formula; symmetry; case; functional; remark; result
theta-aluminum oxide; -; Mg dopant on an Al site (MgAl), on the Al site with 6 O neighbours at a mean 1.93 Å, net spin 2 μB at charge +1 and 1 μB at charge 0; HISS; -; "configuration coordinate displacement ΔQ for the +1/0 transition 1.74 amu^½ Å; maximum atomic displacement between charge states +1 and 0 0.19 angstrom"
wurtzite aluminum nitride; P6₃mc, #186; P dopant on an Al site (PAl), net spin 1 μB at charge -1 and 0 μB at charge -2; HISS; one charge is never the lowest (negative U); "configuration coordinate displacement ΔQ for the -1/-2 transition 1.50 amu^½ Å; maximum atomic displacement between charge states -1 and -2 0.21 angstrom"
quartz (silica); P3₂21, #154; As–C defect pair (AsSi–CO), net spin 0 μB at charge -1 and 1 μB at charge -2, in a metastable form at charge -1; r2SCAN; "it has rearranged away from the named sites; one charge is never the lowest (negative U); the pair isn't bound at some charges"; "configuration coordinate displacement ΔQ for the -1/-2 transition 5.51 amu^½ Å; maximum atomic displacement between charge states -1 and -2 0.46 angstrom"
rutile germania; -; missing Ge atom (VGe), net spin 1 μB at charge -1 and 2 μB at charge -2, in a metastable form at charge -1; DD-r²SCAN; may be a broken-symmetry spin state; "configuration coordinate displacement ΔQ for the -1/-2 transition 2.20 amu^½ Å; maximum atomic displacement between charge states -1 and -2 0.17 angstrom"
hexagonal lanthana; P3̄m1, #164; C dopant on an O site (CO), net spin 1 μB at charge +1 and 2 μB at charge 0, in a metastable form at charge 0; HISS; one charge is never the lowest (negative U); "configuration coordinate displacement ΔQ for the +1/0 transition 4.40 amu^½ Å; maximum atomic displacement between charge states +1 and 0 0.34 angstrom"
interstitial O atom near the interface of Al₂O₃ with GaN(0001); -; 2.2 Å into the GaN from interface 1, the Ga face, (0001), of GaN against Al2O3, bonded to 4 Ga at charge +2, bonded to 3 Ga at charge -2; HSE06; "one site in one model; not converged with the cell's size; this method missed its lab check; includes rebonding"; configuration coordinate displacement ΔQ for the 0/-2 transition 10.3 amu^½ Å
wurtzite zinc oxide; P6₃mc, #186; N–vacancy defect pair (NO–VZn), net spin 2 μB at charge +1 and 1 μB at charge 0, in a metastable form at charge +1; DD-r²SCAN; one charge is never the lowest (negative U); "configuration coordinate displacement ΔQ for the +1/0 transition 3.41 amu^½ Å; maximum atomic displacement between charge states +1 and 0 0.20 angstrom"
4H-silicon carbide; -; Sc–vacancy defect pair (ScSi–VC), on the hexagonal site of C and the quasi-cubic site of Si, net spin 0 μB at charge -1 and 1 μB at charge -2; HSE06; the spin is unsure; "configuration coordinate displacement ΔQ for the -1/-2 transition 1.33 amu^½ Å; maximum atomic displacement between charge states -1 and -2 0.12 angstrom"
wurtzite GaN; P63mc; Ge on Ga's site next to interstitial N, net spin 2 μB at charge +2 and 1 μB at charge +1; HISS; the pair isn't bound at some charges; "configuration coordinate displacement ΔQ for the +2/+1 transition 1.59 amu^½ Å; maximum atomic displacement between charge states +2 and +1 0.10 angstrom"
O_i near the m-HfO₂(001)/a-SiO₂ interface; -; 2.1 Å into the monoclinic HfO2 from interface 1, bonded to 1 O at charge +2, bonded to 1 Hf + 2 Si at charge -2; HSE06; "one site in one model; a metastable level; includes a wider rearrangement of the stack; the defect moves or rebonds away from this site; not converged with the cell's size; this method missed its lab check; includes rebonding"; configuration coordinate displacement ΔQ for the 0/-1 transition 22.0 amu^½ Å
tetragonal STO; I4/mcm, #140; Hg dopant on a Ti site (HgTi), net spin 1 μB at charge +1 and 0 μB at charge 0, in a metastable form at charge +1; DD-r²SCAN; "one charge is never the lowest (negative U); depends on the cell's size; may include a distortion of the host itself"; "configuration coordinate displacement ΔQ for the +1/0 transition 3.69 amu^½ Å; maximum atomic displacement between charge states +1 and 0 0.27 angstrom"
beta-Si3N4; P63/m; vacancy of N next to interstitial H, on the N site with 3 Si neighbours at a mean 1.74 Å, net spin 1 μB at charge -1 and 0 μB at charge -2, in a metastable form at charge -1; r2SCAN; one charge is never the lowest (negative U); "configuration coordinate displacement ΔQ for the -1/-2 transition 1.67 amu^½ Å; maximum atomic displacement between charge states -1 and -2 0.24 angstrom"
anatase (titanium dioxide); -; missing Ti atom (VTi), net spin 1 μB at charge -1 and 0 μB at charge -2, in a metastable form at charge -1; r2SCAN; one charge is never the lowest (negative U); "configuration coordinate displacement ΔQ for the -1/-2 transition 4.20 amu^½ Å; maximum atomic displacement between charge states -1 and -2 0.57 angstrom"
monoclinic HfO2; P21/c; N on O's site next to a vacancy of O, on the O site with 3 Hf neighbours at a mean 2.08 Å and the O site with 3 Hf neighbours at a mean 2.08 Å, net spin 1 μB at charge +2 and 0 μB at charge +1, in a metastable form at charge +1; HSE06; one charge is never the lowest (negative U); "configuration coordinate displacement ΔQ for the +2/+1 transition 3.08 amu^½ Å; maximum atomic displacement between charge states +2 and +1 0.14 angstrom"
carbon; Fd3̄m, #227; Ti substitutional (TiC), net spin 1 μB at charge +1 and 0 μB at charge 0; HISS; -; "configuration coordinate displacement ΔQ for the +1/0 transition 0.66 amu^½ Å; maximum atomic displacement between charge states +1 and 0 0.12 angstrom"
B1 magnesium oxide; -; Ag dopant on a Mg site (AgMg), net spin 2 μB at charge +1 and 1 μB at charge 0; r2SCAN; -; "configuration coordinate displacement ΔQ for the +1/0 transition 1.23 amu^½ Å; maximum atomic displacement between charge states +1 and 0 0.15 angstrom"
rutile tin dioxide; P4₂/mnm, #136; N dopant on an O site (NO), net spin 2 μB at charge +3 and 1 μB at charge +2; HISS; "it has rearranged away from the named sites; one charge is never the lowest (negative U)"; "configuration coordinate displacement ΔQ for the +3/+2 transition 3.54 amu^½ Å; maximum atomic displacement between charge states +3 and +2 0.31 angstrom"
monoclinic zirconium dioxide; -; As dopant on a Zr site (AsZr), net spin 1 μB at charge 0 and 0 μB at charge -1; HISS; one charge is never the lowest (negative U); "configuration coordinate displacement ΔQ for the 0/-1 transition 2.66 amu^½ Å; maximum atomic displacement between charge states 0 and -1 0.37 angstrom"
sinoite (disilicon dinitride oxide); -; B dopant on a Si site (BSi), net spin 2 μB at charge +1 and 1 μB at charge 0; DD-r²SCAN; -; "configuration coordinate displacement ΔQ for the +1/0 transition 1.17 amu^½ Å; maximum atomic displacement between charge states +1 and 0 0.12 angstrom"
alpha-tin monoxide; -; missing O atom (VO), net spin 0 μB at charge +2 and 1 μB at charge +1; DD-r²SCAN; one charge is never the lowest (negative U); "configuration coordinate displacement ΔQ for the +2/+1 transition 4.44 amu^½ Å; maximum atomic displacement between charge states +2 and +1 0.24 angstrom"
HfZrO4; Pc; vacancy of O next to a vacancy of Zr, on the O site with 1 Hf + 2 Zr neighbours at a mean 2.11 Å, net spin 0 μB at charge 0 and 1 μB at charge -1; HSE06; one charge is never the lowest (negative U); "configuration coordinate displacement ΔQ for the 0/-1 transition 3.71 amu^½ Å; maximum atomic displacement between charge states 0 and -1 0.51 angstrom"
zinc-blende ZnSe; F-43m; Au on Zn's site, net spin 2 μB at charge +1 and 1 μB at charge 0; HSE06; -; "configuration coordinate displacement ΔQ for the +1/0 transition 4.99 amu^½ Å; maximum atomic displacement between charge states +1 and 0 0.27 angstrom"
wurtzite beryllium oxide; P6₃mc, #186; missing O atom (VO), net spin 1 μB at charge -1 and 0 μB at charge -2; DD-r²SCAN; one charge is never the lowest (negative U); "configuration coordinate displacement ΔQ for the -1/-2 transition 3.48 amu^½ Å; maximum atomic displacement between charge states -1 and -2 0.58 angstrom"
zinc-blende indium phosphide; F4̄3m, #216; Re dopant on an In site (ReIn), net spin 2 μB at charge +2 and 1 μB at charge +1; r2SCAN; -; "configuration coordinate displacement ΔQ for the +2/+1 transition 1.35 amu^½ Å; maximum atomic displacement between charge states +2 and +1 0.04 angstrom"